Simulation summary

With r2SCAN, we obtain for Sc on Si's site in ZrSiO4 in I41/amd (remark: the spin is unsure) a no. of unpaired electrons for defect charge +2 of 1, a no. of unpaired electrons for defect charge +1 of 0.0 and a no. of unpaired electrons for defect charge -1 of 0.0.
With r²SCAN+rVV10, we obtain for N_{i} in 2H-MoTe2 in P63/mmc (remark: the spin is unsure; a lower state may be missing) a no. of unpaired electrons for defect charge +1 of 0.0, a no. of unpaired electrons for defect charge 0 of 1, a no. of unpaired electrons for defect charge -1 of 0.0 and a local magnetic moment on the N atom in charge state 0, within its PAW sphere of 0.46 μ_B.
With r2SCAN, we obtain for F_{i} in ordered Hf0.5Zr0.5O2 in P-1 (ordered alloy) (remark: a lower state may be missing; the spin is unsure) a no. of unpaired electrons for defect charge -1 of 0.0.
With r2SCAN, we obtain for Ni on Zn's site in MgZn3Se4 in P-43m (an ordered alloy) a no. of unpaired electrons for defect charge +1 of 3, a no. of unpaired electrons for defect charge 0 of 2, a no. of unpaired electrons for defect charge -1 of 1, a local magnetic moment on the Ni atom in charge state +1, within its PAW sphere of 1.51 μ_B, a local magnetic moment on the Ni atom in charge state 0, within its PAW sphere of 1.46 μ_B and a local magnetic moment on the Ni atom in charge state -1, within its PAW sphere of 0.90 μ_B.
With r2SCAN, we obtain for interstitial Al in alpha-Si3N4 in P31c (remark: the spin is unsure; a lower state may be missing) a no. of unpaired electrons for defect charge -5 of 0.0.
With r2SCAN, we obtain for As_{O} in tausonite (SrTiO3) a no. of unpaired electrons for defect charge +7 of 0.0, a no. of unpaired electrons for defect charge +6 of 1, a no. of unpaired electrons for defect charge +5 of 0.0, a no. of unpaired electrons for defect charge +3 of 0.0, a no. of unpaired electrons for defect charge +1 of 0.0 and a no. of unpaired electrons for defect charge -1 of 0.0.
With r2SCAN, we obtain for Mo_{i} in cubic Sc2O3 (remark: the spin is unsure; a lower state may be missing) a no. of unpaired electrons for defect charge +6 of 0.0, a no. of unpaired electrons for defect charge +5 of 1, a no. of unpaired electrons for defect charge +4 of 2, a no. of unpaired electrons for defect charge +3 of 3, a no. of unpaired electrons for defect charge +1 of 1 and a no. of unpaired electrons for defect charge 0 of 0.0.
With r²SCAN+rVV10, we obtain for As_{Mg} in ordered Mg0.5Zn0.5Se in P-4m2 (ordered alloy) a no. of unpaired electrons for defect charge +2 of 1, a no. of unpaired electrons for defect charge +1 of 0.0, a no. of unpaired electrons for defect charge 0 of 1, a no. of unpaired electrons for defect charge -1 of 0.0, a local magnetic moment on the As atom in charge state +2, within its PAW sphere of 0.08 μ_B and a local magnetic moment on the As atom in charge state 0, within its PAW sphere of 0.34 μ_B.